Within hybrid DFT (HSE06), C on O's site next to Hf on Zr's site in monoclinic ZrO2 (P21/c) (charge +1, spin 1/2, on the O site with 3 Zr at a mean 2.09 Å, about C1 symmetry, nucleus: Zr with 7 O at 2.07 to 2.25 Å, 3.06 Å from the atom with the most spin) is found to have a quadrupole interaction constant eQV_zz/h for zirconium-91 of -36.0 MHz, a η of 0.27, a N↑ − N↓ in the atom's Voronoi cell of 0.011 electrons, a s contribution to the site's PAW-sphere spin magnetisation of 0.002 electrons and an integrated d spin density inside the atomic PAW sphere of 0.007 electrons.